compound	system	functional	remark	result
a Si dangling bond (backed by two N and one O) near the interface of Si4O5N2 on Si(001)	4.1 Å into the amorphous Si4O5N2 from interface 1, total charge 0, reaction: Si-H + HF → Si-F + H2	r2SCAN meta-GGA	one path at one site in one model; an end point may not be fully relaxed; not checked against measurements	reactant-state energy measured from the neutral passivated site and a gas-phase HF molecule at infinite separation -0.37 eV; total-energy change from separated reactants to separated products -1.30 eV
Ga dangling bond with two As and one O back-bond near the Al2O3/Ga-terminated GaAs(001) interface	0.8 Å into the GaAs from interface 1, the upper cation-terminated (001) face of GaAs against Al2O3, total charge 0, reaction: Ga-H + HF → Ga-F + H2	r2SCAN meta-GGA	one path at one site in one model; the start is hardly a minimum; not checked against measurements	reactant-state energy measured from the neutral passivated site and a gas-phase HF molecule at infinite separation 0.78 eV